Simulation summary

gas-phase dissociative ionization e⁻ + BMe2(NHtBu) → BMe2⁺ + NHtBu + 2 e⁻; ωB97M-V//ωB97X-D3(BJ) (remark: not checked against measurements); thermochemical threshold energy at 0 K 11.43 eV
gas-phase dissociative electron attachment e⁻ + MoCp(allyl)(CO)2 → Mo(allyl)(CO)2⁻ + Cp; B2GP-PLYP-D3(BJ)//ωB97X-D3(BJ) (remark: not checked against measurements); thermochemical threshold energy at 0 K 3.14 eV
gas-phase ion-pair formation e⁻ + NHEt → MeCH=NH⁺ + H⁻ + e⁻, parent molecule: ethylaminyl radical; ωB97M-V//ωB97X-D3(BJ) (remark: not checked against measurements); thermochemical threshold energy at 0 K 9.74 eV
gas-phase dissociative ionization e⁻ + Ir(CO)(CNMe) → Ir(CO)⁺ + CNMe + 2 e⁻, CNMe: methyl isocyanide; CCSD(T)//ωB97X-D3(BJ) (remark: not checked against measurements); thermochemical threshold energy at 0 K 10.96 eV
NH₂⁻ formation from CuCl(NH₂) by gas-phase DEA with loss of neutral CuCl; B2GP-PLYP-D3(BJ)//ωB97X-D3(BJ) (remark: not checked against measurements; the double hybrid and the other functionals disagree); thermochemical threshold energy at 0 K 0.85 eV
the gas-phase ion-pair formation e⁻ + Ga(CF3) → Ga⁺ + CF3⁻ + e⁻; PBE0-D3(BJ)//ωB97X-D3(BJ) (remark: not checked against measurements); thermochemical threshold energy at 0 K 7.17 eV
reaction BOCl₂(g) + e⁻ → BCl₂⁻(g) + O(g); PBE0-D3(BJ)//ωB97X-D3(BJ) (remark: not checked against measurements); thermochemical threshold energy at 0 K 4.61 eV
dissociative electron ionisation of an isolated TiF₂(OH) molecule into TiF(OH)⁺, atomic fluorine and 2 outgoing electrons; PBE0-D3(BJ)//ωB97X-D3(BJ) (remark: not checked against measurements); thermochemical threshold energy at 0 K 13.53 eV
gas-phase electron-impact dissociative ionization BBr₃(CO) + e⁻ → CO⁺ + BBr₃ + 2e⁻; ωB97M-V//ωB97X-D3(BJ) (remark: not checked against measurements); thermochemical threshold energy at 0 K 14.21 eV
gas-phase dissociative ionization e⁻ + SiMe2I2 → SiMe2I⁺ + I + 2 e⁻; ωB97M-V//ωB97X-D3(BJ) (remark: not checked against measurements); thermochemical threshold energy at 0 K 9.81 eV
the gas-phase dissociative ionization e⁻ + AlH2Br → AlH2 + Br⁺ + 2 e⁻; PBE0-D3(BJ)//ωB97X-D3(BJ) (remark: not checked against measurements); thermochemical threshold energy at 0 K 16.08 eV
dissociative electron ionisation of an isolated IrHCl molecule into IrCl⁺, atomic hydrogen and 2 outgoing electrons; r2SCAN-D4//ωB97X-D3(BJ) (remark: not checked against measurements); thermochemical threshold energy at 0 K 11.94 eV
gas-phase ion-pair formation e⁻ + Ti(SMe)4 → Ti(SMe)3⁺ + SMe⁻ + e⁻; PBE0-D3(BJ)//ωB97X-D3(BJ) (remark: not checked against measurements); thermochemical threshold energy at 0 K 8.18 eV
the gas-phase dissociative ionization e⁻ + AsH2(OiPr) → AsH2 + OiPr⁺ (rearranged) + 2 e⁻; CCSD(T)//ωB97X-D3(BJ) (remark: not checked against measurements); thermochemical threshold energy at 0 K 8.58 eV
gas-phase dissociative electron attachment e⁻ + SiH3(hmds) → SiH3⁻ + hmds, hmds: bis(trimethylsilyl)amido; r2SCAN-D4//ωB97X-D3(BJ) (remark: not checked against measurements); thermochemical threshold energy at 0 K 2.94 eV
the gas-phase dissociative ionization e⁻ + Mo(O)HCl → Mo(O)H + Cl⁺ + 2 e⁻; PBE0-D3(BJ)//ωB97X-D3(BJ) (remark: not checked against measurements); thermochemical threshold energy at 0 K 17.61 eV
dissociative ionization of gaseous Cr(OH) by electron impact yielding Cr⁺ + OH + 2 e⁻; ωB97M-V//ωB97X-D3(BJ) (remark: not checked against measurements); thermochemical threshold energy at 0 K 10.41 eV
dissociative electron ionisation of an isolated AsOF₃ molecule into AsOF₂⁺, atomic fluorine and 2 outgoing electrons; CCSD(T)//ωB97X-D3(BJ) (remark: not checked against measurements); thermochemical threshold energy at 0 K 15.31 eV
gas-phase dissociative ionization e⁻ + tBuNHNH2 → NHtBu⁺ (rearranged) + NH2 + 2 e⁻, parent molecule: tert-butylhydrazine; ωB97M-V//ωB97X-D3(BJ); thermochemical threshold energy at 0 K 7.65 eV
gas-phase electron-impact dissociative ionization W(C₂H₄)(CO)₅ + e⁻ → C₂H₄⁺ + W(CO)₅ + 2e⁻; B2GP-PLYP-D3(BJ)//ωB97X-D3(BJ) (remark: not checked against measurements); thermochemical threshold energy at 0 K 11.77 eV
dissociative (e,2e) reaction of gas-phase SiHFI₂ leading to neutral SiHFI and the I⁺ ion; PBE0-D3(BJ)//ωB97X-D3(BJ) (remark: not checked against measurements); thermochemical threshold energy at 0 K 13.49 eV
gas-phase ion-pair formation e⁻ + HfCl4(PMe3) → HfCl3(PMe3)⁺ + Cl⁻ + e⁻; B2GP-PLYP-D3(BJ)//ωB97X-D3(BJ) (remark: not checked against measurements); thermochemical threshold energy at 0 K 7.08 eV
dissociative (e,2e) reaction of gas-phase SO₂I₂ leading to neutral SOI₂ and the O⁺ ion; ωB97M-V//ωB97X-D3(BJ) (remark: not checked against measurements); thermochemical threshold energy at 0 K 17.78 eV
gas-phase ion-pair formation e⁻ + GaCl2(NHtBu) → GaCl2⁻ + NHtBu⁺ (rearranged) + e⁻; ωB97M-V//ωB97X-D3(BJ) (remark: not checked against measurements); thermochemical threshold energy at 0 K 5.25 eV
gas-phase dissociative ionization e⁻ + AsCl2(OEt) → AsCl(OEt)⁺ + Cl + 2 e⁻; CCSD(T)//ωB97X-D3(BJ) (remark: not checked against measurements); thermochemical threshold energy at 0 K 10.97 eV
Br⁻ formation from gaseous SnOBr₂ by electron-induced ion-pair dissociation, leaving a rearranged SnOBr⁺ fragment; r2SCAN-D4//ωB97X-D3(BJ) (remark: not checked against measurements); thermochemical threshold energy at 0 K 7.55 eV
electron-induced dipolar dissociation of gaseous ClF₂ into F⁻ and ClF⁺; ωB97M-V//ωB97X-D3(BJ) (remark: not checked against measurements); thermochemical threshold energy at 0 K 9.91 eV
gas-phase dissociative ionization e⁻ + MoO2Cl(NEt2) → MoO2(NEt2)⁺ + Cl + 2 e⁻; ωB97M-V//ωB97X-D3(BJ) (remark: not checked against measurements); thermochemical threshold energy at 0 K 12.20 eV
the gas-phase dissociative ionization e⁻ + Ta(CF3)F4 → Ta(CF3)F3 + F⁺ + 2 e⁻; r2SCAN-D4//ωB97X-D3(BJ) (remark: not checked against measurements); thermochemical threshold energy at 0 K 23.64 eV
electron-impact dissociative attachment of RuF₂Cl₂ gas forming RuF₂Cl and Cl⁻; r2SCAN-D4//ωB97X-D3(BJ) (remark: not checked against measurements; a ground state's spin is unsure); thermochemical threshold energy at 0 K -1.07 eV
gas-phase dissociative electron attachment e⁻ + TaMe2 → TaMe + CH3⁻; ωB97M-V//ωB97X-D3(BJ) (remark: not checked against measurements); thermochemical threshold energy at 0 K 3.00 eV
the gas-phase dissociative ionization e⁻ + Ru(EtCp)(dmpd) → Ru(dmpd)⁺ + EtCp + 2 e⁻, dmpd: 2,4-dimethylpentadienyl; PBE0-D3(BJ)//ωB97X-D3(BJ) (remark: not checked against measurements); thermochemical threshold energy at 0 K 10.81 eV